Simulation summary

Compound & Symmetry & Case & Functional & Remark & Conduction band minimum below the vacuum level [eV] \\
\hline
Sb$_2$Se$_2$Te & - & 2D form, at an in-plane biaxial strain of -1.6% & HSE06 & doubtful & 4.28 \\
HfSnN2Cl2 & - & sheet & PBE & - & 5.96 \\
MgZn3O4 & P3m1 & (11-20) surface, 4.9 Å film & r2SCAN & - & 3.68 \\
tetragonal stannous fluoride & - & (0 0 1) face, 6.2-Å-thick slab & PBE & - & 2.95 \\
Hf$_2$SSe$_3$ & C2/m, monoclinic & 2D form, layer number N = 1 & HSE06@PBE & - & 4.69 \\
Zn3SSe2 & P63mc & (10-10) surface, 6.9 Å film & RPBE & - & 3.77 \\
InBiGaAlSb$_4$ & I-4, tetragonal & (1 0 0) face, 15.9-Å-thick slab & PBEsol & doubtful: the cell's symmetry or starting geometry may have kept it from a lower structure & 4.49 \\
In$_2$GaAs$_3$ & I-4m2, tetragonal & (1 0 0) face, 8.4-Å-thick slab & revTPSS & - & 3.90 \\